Computed values

1. 4H-SiC (P63mc), Ga on C's site, 4H polytype, hexagonal (h) C site, charge +2, 3 unpaired electrons, no free-carrier scattering, 1e20 defects/cm³: HSE06 (partly with r2SCAN force constants) + T-matrix and Boltzmann transport (remark: the same calculation in r2SCAN missed its lab check on dopants that give free carriers; leaves out scattering by the defect's spin or reorientation; from a small supercell, whose images affect the defect strongly) avg. phonon-defect scattering rate (ΔM only, f = 2 THz) 0.34 ns⁻¹, avg. phonon-defect scattering rate (ΔM only, f = 3 THz) 2.1 ns⁻¹, avg. phonon-defect scattering rate (ΔM only, f = 4 THz) 9.7 ns⁻¹, avg. phonon-defect scattering rate (ΔM only, f = 6 THz) 150 ns⁻¹, avg. phonon-defect scattering rate (ΔM only, f = 8 THz) 120 ns⁻¹, avg. phonon-defect scattering rate (ΔM only, f = 12 THz) 59 ns⁻¹